compound; theory; remark; segregation energy relative to the same defect in bulk NiSi (negative = favourable) [eV]
diffusion of the pair of substitutional C and a vacancy on Si sites along the (011) twin boundary in MnP-type NiSi; DFT (PBEsol); not checked against measurements; -0.75